Crystal  Symmetry  Case  Theory  Remark  Result
ordered Hf1.5Zr0.5Rh  P4/mmm, #123  in the unit cell of Hf3TaRh2  WC  -  density of states within about 0.2 eV of the Fermi level 0.771 states/eV per atom
strontium copper oxide (Sr2CuO4)  I4/mmm, #139  -  optB86b-vdW  -  density of states within about 0.2 eV of the Fermi level 0.654 states/eV per atom
MnFeNiGa intermetallic  F-43m, #216  under 5 GPa pressure  HSE06  -  density of states within about 0.2 eV of the Fermi level 0.823 states/eV per atom; spin polarisation near the Fermi level -68.24 %
SiSn  R-3m  +1% uniaxial strain along [0001]  r2SCAN  -  density of states within about 0.2 eV of the Fermi level 0.191 states/eV per atom; mean Fermi velocity 4.604 10⁵ m/s
GdGaAl3 intermetallic  I4mm, #107  -  PBEsol  -  density of states within about 0.2 eV of the Fermi level 0.550 states/eV per atom; spin polarisation near the Fermi level -19.51 %; largest spin moment on one atom 6.948 μB
barium aluminum silicide (Ba2AlSi3)  Imm2, #44  in the unit cell of Ca2AlSi3  optB88-vdW  -  density of states within about 0.2 eV of the Fermi level 0.447 states/eV per atom
ordered In0.5Al0.5Sb  P2/m, #10  -  PBEsol+D3  -  density of states within about 0.2 eV of the Fermi level 0.511 states/eV per atom; mean Fermi velocity 8.047 10⁵ m/s
Cs2KAuF6  Fm-3m  -  PBEsol  doubtful: a missing or small moment may come from starting with too little spin, or none  density of states within about 0.2 eV of the Fermi level 1.036 states/eV per atom
ScZrIn intermetallic  I4mm, #107  -  PBEsol  -  density of states within about 0.2 eV of the Fermi level 0.684 states/eV per atom; mean Fermi velocity 3.775 10⁵ m/s; shear modulus (Hill average) 40.31 GPa; Young's modulus (Hill average) 104.5 GPa; elastic constant C11 134.2 GPa; elastic constant C12 44.42 GPa
silver manganese selenide (AgMnSe2)  I-42d, #122  -  r2SCAN  not the ground state  density of states within about 0.2 eV of the Fermi level 0.910 states/eV per atom; largest spin moment on one atom 4.078 μB
MoPt2Ni  P4/mmm  -  LDA  -  density of states within about 0.2 eV of the Fermi level 1.577 states/eV per atom; mean Fermi velocity 2.663 10⁵ m/s; largest spin moment on one atom 0.000 μB
MgCu4Sn intermetallic  F-43m, #216  under biaxial strain of -2% in the (001) plane  r2SCAN+rVV10  -  density of states within about 0.2 eV of the Fermi level 0.141 states/eV per atom; energy relative to the unstrained cell 8.356 meV/atom; mean in-plane stress, positive in tension -4.900 GPa
scandium germanide (ScGe)  Cmcm, #63  strained +3% in shear between [001] and [100]  GAM  -  density of states within about 0.2 eV of the Fermi level 0.495 states/eV per atom; mean Fermi velocity 4.968 10⁵ m/s; energy relative to the unstrained cell 7.515 meV/atom; shear stress 4.182 GPa
lead tin zinc telluride (PbSn2ZnTe4)  C2/m, #12  in the unit cell of CdSn2ZnTe4  r2SCAN+SOC  -  density of states within about 0.2 eV of the Fermi level 0.188 states/eV per atom
scandium manganese gold carbide (Sc2MnAuC)  P4/mmm, #123  under 4 GPa pressure  LDA  not the ground state  density of states within about 0.2 eV of the Fermi level 0.900 states/eV per atom; spin polarisation near the Fermi level -44.00 %; largest spin moment on one atom 1.802 μB
SnPtGe  F-43m  -  MS0  -  density of states within about 0.2 eV of the Fermi level 0.352 states/eV per atom; mean Fermi velocity 8.475 10⁵ m/s
Ti3Se5Te  P3m1  -  BEEF-vdW  -  density of states within about 0.2 eV of the Fermi level 0.371 states/eV per atom
ScHf4N4  I4/m  -  r2SCAN-L  -  density of states within about 0.2 eV of the Fermi level 0.347 states/eV per atom
yttrium bismuth oxide (Y2BiO2)  I4/mmm, #139  +4.5% uniaxial deformation along [100], cell otherwise fixed  HISS  -  density of states within about 0.2 eV of the Fermi level 0.108 states/eV per atom; uniaxial stress, positive in tension 6.016 GPa
TiRh2In intermetallic  Fm-3m, #225  -  SG4  -  density of states within about 0.2 eV of the Fermi level 0.924 states/eV per atom; mean Fermi velocity 2.479 10⁵ m/s
TiCuAl3 intermetallic  I4mm, #107  -  HSE06  doubtful: the average over energy may be far from the value at the Fermi level itself, and can even change the other way  density of states within about 0.2 eV of the Fermi level 0.267 states/eV per atom
Ir2CoNi intermetallic  C2/m, #12  -0.75% strain applied along the [100] axis  r2SCAN  -  density of states within about 0.2 eV of the Fermi level 1.010 states/eV per atom; mean Fermi velocity 3.934 10⁵ m/s; spin polarisation near the Fermi level -19.65 %; largest spin moment on one atom 2.088 μB; energy relative to the unstrained cell 1.001 meV/atom; uniaxial stress, positive in tension -3.142 GPa
InBNAs  R3m, #160  strained +4.5% in shear between [1-100] and [0001]  WC  -  density of states within about 0.2 eV of the Fermi level 0.048 states/eV per atom; energy relative to the unstrained cell 3.966 meV/atom; shear stress 1.857 GPa
antiperovskite Ni3ZnC  -  (001)-plane biaxial strain: +1.6%, cell clamped out of plane  SCAN  -  density of states within about 0.2 eV of the Fermi level 0.928 states/eV per atom